First-principles data

According to r²SCAN+rVV10, Co substituting for Cu in AuCu (space group P-3m1) (1 in 18) has a substitution energy E_sub of 0.5 eV.

At the HSE06+D3(BJ) level, Br substituting for S (next to 3 Sn) in HfSnS2Se2 (space group C2/m) (1 in 8) (remark: doubtful: it includes the strain energy of another functional's geometry) shows a substitution energy E_sub of 0.2 eV.